Simulation summary

C3H3N3Cl4 [P1]
functional: r²SCAN+D4
E_form: 0.05 eV/atom

NaOCN [Pnma]
functional: DFT (PBE)
E_form: -0.94 eV/atom

Sn2SiO4 [C2/c]
functional: r²SCAN+U
E_form: -2.13 eV/atom

K2TlBi [P63mc]
functional: DFT (PBE)
E_form: -0.27 eV/atom

AlVO3 [R3c]
functional: r²SCAN+U
E_form: -2.92 eV/atom

CoPSe [P213]
functional: r²SCAN+rVV10
E_form: -0.47 eV/atom

KGe3NbO9 [P-6c2]
functional: r²SCAN+rVV10
E_form: -2.17 eV/atom

SrP2N4 [Ima2]
functional: r2SCAN meta-GGA
E_form: -1.04 eV/atom

MgV2F6 [P2]
functional: DFT (PBE)
E_form: -2.79 eV/atom

LiMn2Zn2P3 [P3m1]
functional: r²SCAN+rVV10
E_form: -0.48 eV/atom

HoCo4B4 [P42/nmc]
functional: DFT (PBE)
E_form: -0.51 eV/atom

Li2MnP [P4/nmm]
functional: r2SCAN meta-GGA
E_form: -0.54 eV/atom

BaGe2S5 [P31m]
functional: r²SCANh
E_form: -0.97 eV/atom

Na2PtH3 [P4/mmm]
functional: HSE06 hybrid DFT
E_form: -0.37 eV/atom

PdTl2Pb [I4/mcm]
functional: r²SCAN+rVV10
E_form: -0.12 eV/atom

Sb2O5 [I-4]
functional: r2SCAN meta-GGA
E_form: -1.22 eV/atom
expt.: Sb2O5 (C2/c): formation enthalpy = -232 kcal/mol (298 K)